First-principles data

Ga3 Y1 in Pm-3m
functional: r²SCAN
remark: the crystal is unstable
energy liberated by reaction with solid Al: 0.02 eV per Al atom

DyNiGe2 in Immm
functional: r²SCAN
remark: the crystal is unstable
energy liberated by reaction with solid Al: 0.54 eV per Al atom

Th2SnO2 in I4/mmm
functional: r²SCAN
remark: the crystal is unstable
energy liberated by reaction with solid Al: 0.40 eV per Al atom